First-principles data

| compound | space group | experiment | functional | remark | total magnetic moment per atom [μ_B/atom] |
|---|---|---|---|---|---|
| Bi$_4$Se$_3$Te$_3$ | R3m | - | r2SCAN+D4 | - | 0.00 |
| GaPdY$_2$ | Pmma | - | r2SCAN | the magnetic order is undecided | 0.06 |
| C$_2$N$_3$Sc$_8$ | C2/m | - | r2SCAN | - | 0.00 |
| B$_6$CrTa$_2$ | P6/mmm | - | r2SCAN+rVV10 | - | 0.27 |
| Cu$_8$Ga$_7$O$_{16}$Y | C2/m | - | PBEsol | - | 0.00 |
| AgLaO$_2$ | R$\bar{3}$m | - | r2SCANh | - | 0.00 |
| Cd$_3$S$_2$Se | Fdd2 | - | r2SCAN | - | 0.00 |
| BaBr$_6$Pb$_2$ | P$\bar{3}$1m | - | r2SCAN+rVV10 | - | 0.00 |
| Li$_5$P$_3$Ti | P2$_1$/c | - | HSE06 | - | 0.00 |
| STa$_2$ | P4/nmm | - | optB86b-vdW | - | 0.00 |
| Al$_4$Ba$_6$O$_{15}$Sc$_2$ | Cc | - | r2SCAN | - | 0.00 |
| O$_{14}$Sn$_5$Ti$_5$ | P1 | - | PBEsol | - | 0.00 |
| GaH$_5$Mg | Pnma | - | r2SCAN | - | 0.00 |
| As$_2$Ga$_3$LiSe$_2$ | P$\bar{4}$m2 | - | r2SCAN+rVV10 | - | 0.00 |
| Bi$_6$MoO$_{12}$ | R$\bar{3}$ | - | r2SCAN+rVV10 | - | 0.00 |
| Y3Ni4P4 | Immm | - | r2SCAN | - | 0.00 |
| BaBi$_2$Ga | Cmcm | - | r2SCAN | - | 0.00 |
| CdNa$_2$S$_4$Sn | Pmn2$_1$ | - | r2SCAN | - | 0.00 |
| Ag$_{15}$Ga$_{16}$LiS$_8$Se$_{24}$ | P1 | - | HSE06 | - | 0.00 |
| Al$_{31}$Bi$_{16}$P$_{16}$W | C2 | - | r2SCAN+rVV10 | the magnetic order is undecided | 0.02 |
| SmPd2Ga | Pnma | - | r2SCAN | 4f moments left out | 0.00 |
| Ge$_2$Se$_3$ | P2$_1$/c | - | r2SCAN | - | 0.00 |
| LiSH | Pcca | - | r2SCAN+rVV10 | - | 0.00 |
| GeMn | P6/mmm | GeMn (B20, P213): saturation moment per atom = 0.95 μB (in a saturating field, 5 K, approximate; field-induced technical saturation above about 13 T, helimagnet, magnetization curves) | r2SCAN | - | 1.10 |